Computed values

[linear response in r²SCAN] GaTi3N2 (P63/mmc): electron-phonon coupling λ in r2SCAN = 0.59
[linear response in r²SCAN] Cu3Sn (P63/mmc): electron-phonon coupling λ in r2SCAN = 0.31